crystal & space group & case & method & result \\
\hline
ZrNb2 intermetallic & P63/mmc, #194 & - & isotropic Eliashberg theory in r2SCAN & isotropic Eliashberg Tc (r2SCAN, SOC-corrected where applicable) 7.4 K \\
Bi2Hg4TaO3F7 & Pc, #7 & - & r2SCAN+rVV10 & K0 69 GPa \\
sodium copper oxide NaCu3O4 & Pm-3n, #223 & double counting: following, bands: r2scan, kelvin: 600 & r2SCAN+DMFT at 600 K & relative change in ρ at one-tenth of the assumed scattering rate 43 %; κel (DMFT, PM phase, T = 600 K) 8.2 W/m-K \\
scandium hafnium boride ScHfB4 & P6/mmm, #191 & spin-orbit: if heavy & the bands' velocities (r2SCAN, with PBEsol's spin-orbit correction) & r2SCAN plasma energy including any spin-orbit correction 4.41 eV \\